Simulation summary

formula & theory & remark & d(ad–Cu), shortest, most stable site [Å] & z$_{ad}$ − z$_{top}$(clean) at the lowest-energy site [Å] & net atomic charge from Bader analysis at the most stable site [e] & adatom local spin magnetic moment, magnitude, by Hirshfeld analysis at the energetically most favourable site [μ_B] \\
\hline
W monomer on Cu(111) with a quarter of the first-layer atoms replaced by Ag & r2SCAN+rVV10 & the added element's arrangement is assumed & 2.51 & 1.56 & 0.27 & 3.64 \\